Simulation summary

Calculations on a (112̄0)-oriented surface of TmCsS₂ [R3̄m] (4.0 Å thick) with PBEsol yield an electron work function of 4.56 eV.